r²SCAN+SOC run on Ti2SiGe (P2/m) finished: V/N = 15.2 Å³ per atom
PBE0 run on NaGeAs (R3m), on the lattice of NaGeP finished: computed band gap = 1.70 eV
r²SCAN+D3(BJ) run on InGa2 (Fd-3m) finished: V/N = 20.5 Å³ per atom
r²SCAN+rVV10 run on monoclinic Lu2AlInO6 (P2_1/c) finished: V/N = 11.1 Å³ per atom